First-principles data

Q: What does DFT-r2SCAN give for BaNbO6Sr2 in C2/m?
A: The ⟨d_NN⟩ (Ba site, 6-fold coordination) is 2.624 Å.

Task: estimate the DFT-PBEsol result for BaSb4 in P21/c.
Answer: ⟨d_NN⟩ (Ba site, 6-fold coordination) 3.508 Å

Task: estimate the DFT-PBEsol result for SrBa2PbTe4 in P2/m.
Answer: ⟨d_NN⟩ (Ba site, 6-fold coordination) 3.439 Å

Task: estimate the DFT-HSE06 result for barium metatantalate (BaTa2O6) in C2/m.
Answer: ⟨d_NN⟩ (Ba site, 6-fold coordination) 2.667 Å